DFT results

formula & functional & remark & thermochemical threshold energy at 0 K [eV] \\
\hline
gas-phase dissociative ionization e⁻ + MgMe2 → MgMe⁺ + CH3 + 2 e⁻ & r2SCAN-D4//ωB97X-D3(BJ) & not checked against measurements & 9.17 \\
gas-phase electron-impact dissociative ionization e + SnCl(OH)3 → Sn(OH)3⁺ + Cl + 2e & r2SCAN-D4//ωB97X-D3(BJ) & not checked against measurements & 11.79 \\
gas-phase ion-pair formation e⁻ + Si(OEt)3 → Si(OEt)2⁻ + OEt⁺ (rearranged) + e⁻ & PBE0-D3(BJ)//ωB97X-D3(BJ) & not checked against measurements & 9.24 \\
F-loss channel forming FeO⁻ in DEA to gaseous FeOF & B2GP-PLYP-D3(BJ)//ωB97X-D3(BJ) & not checked against measurements; a ground state's spin is unsure & 3.76 \\
gas-phase dissociative ionization e⁻ + HfCp2Br → HfCp2⁺ + Br + 2 e⁻ & r2SCAN-D4//ωB97X-D3(BJ) & not checked against measurements & 10.18 \\
gas-phase dissociative electron attachment e⁻ + SiEt → Si + C2H5⁻ & B2GP-PLYP-D3(BJ)//ωB97X-D3(BJ) & not checked against measurements & 3.07 \\
gas-phase dissociative electron attachment e⁻ + Mg(OMe) → Mg + OCH3⁻ & B2GP-PLYP-D3(BJ)//ωB97X-D3(BJ) & not checked against measurements & 1.05 \\
dissociative electron attachment to gas-phase SnF2(OH) producing SnF2⁻ and OH & CCSD(T)//ωB97X-D3(BJ) & not checked against measurements & 0.53 \\